DFT results

crystal; system; functional; remark; hafnium 4f7/2 core-electron binding energy shift (ΔCEBE) from the same level in the substrate [eV]
surface-hydroxylated m-HfO2(001) (7.6 OH_br/nm²); "surface Hf atom (bonded to 6 O; 1.5 Å below the adsorbate-free surface's top heavy atom) beside the adsorbed product of the step O-H* + (O)2Hf(NEtMe)2* → (O)3Hf(NEtMe)* + HNEtMe (earlier: Hf(NEtMe)4 binds at O-H and loses NEtMe as HNEtMe, then the grafted group loses NEtMe as HNEtMe to another O-H), coverage 0.95 per nm²"; HSE06 ΔSCF on r2SCAN+rVV10 geometries; "its lab check passed, but had no case like this; the product may have lower forms; less sure for a transition metal in a compound"; -0.46